crystal  case  theory  theoretical energy band gap [eV]
zinc gallate spinel  under 3 GPa  revPBE0  5.24